{"compound": "Janus SnSeS", "space_group": "P3m1", "method": "r2SCAN+rVV10", "electron effective mass m* [mₑ]": 0.40}
{"compound": "Na3Fe2Se4", "space_group": "Pnma", "method": "r2SCAN", "magnetic moment per atom [μB per atom]": 0.0}